r2SCAN+rVV10 gives Au₃SbS₃ (space group P2₁/c) a band centre from the valence band top (filled shells, S 3p) of -3.87 eV.
r²SCAN gives Hf₈Ti₂FeSb₅ (space group I422) a mean Bader charge (Hf) of 1.01 e, a mean Bader charge (Ti) of 0.87 e, a mean Bader charge (Fe) of -1.30 e and a mean Bader charge (Sb) of -1.71 e.
r²SCAN gives Sc₂W₄Si₅ (space group Ibam) a unscreened plasma energy of free electrons of 2.55 eV, a least unscreened plasma energy over polarisations of 1.93 eV, a lowest plasmon of 20.65 eV, a sunlight absorbed by an opaque piece of 49 %, a daylight through a 10 nm film of 21 % and a width of hyperbolic range of 0.00 eV.
r²SCAN gives Ca₂ScPd₃ (space group P4/mmm) a states at the Fermi level per eV per atom of its element (Ca 3d) of 0.37, a states at the Fermi level per eV per atom of its element (Sc 3d) of 0.86 and a states at the Fermi level per eV per atom of its element (Pd 4d) of 0.14.
r²SCAN predicts that Ca₃Pd₄Ga₂ (space group C2/m) has a resistivity times mean free path along worst axis of 35.1 ×10⁻¹⁶ Ω m².
r²SCAN predicts that AgCu₃F₇ (space group P-1) has a volume of 13 Å³/atom.
r2SCAN+rVV10 predicts that RaSrI₄ (space group R-3m) has a hole mass (in the ab plane) of 0.77 m_e and a hole mass (along c) of 0.85 m_e.
r²SCAN predicts that Ba₂IrO₄ (space group I4/mmm) has a shear modulus of 55.0 GPa, a Young's modulus of 144 GPa, a Poisson ratio of 0.31, a density of 8.19 g/cm³, a hydrostatic bulk modulus of 124 GPa and a universal anisotropy index of 0.32.
r2SCAN+rVV10 gives InSnSb₂ (space group R-3m) an absorption of a small sphere in water (400 to 700 nm) of 7.2 μm²/μm³ and an absorption of a small sphere in water (700 to 1350 nm) of 2.6 μm²/μm³.
r²SCAN gives Ba₄YSn₃O₁₂ (space group Im-3m) a colour CIELAB (L*) of 36, a colour CIELAB (a*) of -1, a colour CIELAB (b*) of -4 and a colour CIELAB (C*) of 5.
r2SCAN+rVV10 gives C₁₀H₇Br₃N₂O (space group P-1) a mean electron effective mass of 5.10 m_e.
r²SCAN predicts that FeCoAlB₂ (space group Amm2) has a log moment slope with log volume of 1.75 and a hydrostatic bulk modulus of 216 GPa.
r²SCAN gives Nb₄Mo₂Ge₃C₃ (space group C2/c) a mean Bader charge (Nb) of 1.42 e, a mean Bader charge (Mo) of 0.91 e, a mean Bader charge (Ge) of -0.77 e and a mean Bader charge (C) of -1.72 e.
r²SCAN gives CaMg₂MnH₈ (space group P-3m1) a nearest neighbours (Mn–H) of 1.61 Å, a nearest neighbours (Mg–H) of 1.88 Å and a nearest neighbours (Ca–H) of 2.53 Å.
r2SCAN+SOC gives CaNi₅ (space group P6/mmm) an orbital moments (spins along c, Ca) of -0.002 μB and an orbital moments (spins along a, Ca) of -0.001 μB.
r²SCAN gives La₂Pt₄Sn₃Sb (space group P-4m2) an absorption of a small sphere in water (400 to 700 nm) of 20 μm²/μm³ and an absorption of a small sphere in water (700 to 1350 nm) of 7.1 μm²/μm³.
r2SCAN+rVV10 predicts that Y₆Sb₂As₃Te (space group C2/m) has an interband ε2 (0.5 eV) of 0.75, an interband ε2 (0.75 eV) of 0.39, an interband ε2 (1 eV) of 0.85, an interband ε2 (1.25 eV) of 3.9, an interband ε2 (1.5 eV) of 7.5 and an interband ε2 (2 eV) of 9.1.
HSE predicts that Ag3Rh2NpS6 (space group C2/m) has a calculated band gap of 0.9 eV.
r²SCAN predicts that MgIrAsO6 (space group P-31c) has a volume of 11 Å³/atom.
r2SCAN+U+rVV10 gives Cu₂GaCl₆ (space group C2/m) an electrons per atom (filled shells, Cu 3d) of 9.6, a band centre from the valence band top (filled shells, Cu 3d) of -2.46 eV, an electrons per atom (filled shells, Ga 4s) of 0.9, a band centre from the valence band top (filled shells, Ga 4s) of -8.83 eV, an electrons per atom (filled shells, Ga 4p) of 1.5 and an electrons per atom (filled shells, Cl 3p) of 5.4.
r2SCAN+rVV10 predicts that C₂₀H₃₆Sn₂ (space group P-1) has an elastic constant (C24) of -0.3 GPa, an elastic constant (C25) of -1.8 GPa, an elastic constant (C26) of 2.0 GPa, an elastic constant (C34) of 0.8 GPa, an elastic constant (C35) of 0.8 GPa and an elastic constant (C36) of 0.2 GPa.
r2SCAN+rVV10 predicts that C12H32Cl2CuN4O8 (space group P-1) has a nearest neighbours (N–H) of 1.02 Å, a nearest neighbours (H–C) of 1.09 Å, a nearest neighbours (O–Cl) of 1.45 Å, a nearest neighbours (N–C) of 1.48 Å and a nearest neighbours (N–Cu) of 1.99 Å.
r²SCAN predicts that Ca₂Cu₅Ga₅ (space group Pmmm) has a formation energy of -0.3 eV/atom.
r²SCAN predicts that NbV₂As₃ (space group Pmc2₁) has a states at the Fermi level of 0.18 per eV per atom.
r²SCAN predicts that PdPt3Zn4 (space group I4/mmm) has a calculated band gap with spin-orbit coupling of 0.00 eV.
r²SCAN gives MgZr3PdPt2Al2 (space group Amm2) (remark: metallic, and in good metals electrons carry most of the heat) a bulk over shear modulus of 3.14, a longitudinal sound speed of 4.89 km/s, a transverse sound speed of 2.31 km/s, a mean sound speed of 2.60 km/s, a Debye temperature of 295 K and a minimum lattice thermal conductivity of 0.77 W/(m K).
r²SCAN gives LaNi₃Cu₂ (space group Cmmm) an electrons per atom (filled shells, Cu 3d) of 9.7 and a band centre from the Fermi level (filled shells, Cu 3d) of -3.10 eV.
r2SCAN+rVV10 gives Ga(NO₂)(NO₃)₄ (space group I-4) an electron density of states mass of 40 m_e, an effective density of conduction states at 300 K of 6.3e+21 per cm³, a distance to the next conduction band of 0.00 eV, a hole mass of 19 m_e, a hole density of states mass of 13 m_e and an effective density of valence states at 300 K of 1.2e+21 per cm³.
r²SCAN gives Y₃As₂P (space group P-3m1) a resistivity times mean free path along worst axis of 101 ×10⁻¹⁶ Ω m².
r2SCAN+rVV10 predicts that Na₂CeHfSe₄ (space group P2/m) has a states at Fermi level with spin-orbit coupling of 0.43 per eV per atom.
r²SCAN predicts that Mn₃Sn₂S₂ (space group R-3m) has a magnetisation of 0.87 T and a spin polarisation at Fermi level of -50 %.
r²SCAN gives Lu₃PO₃ (space group C2/m) a mean electron effective mass of 6.20 m_e.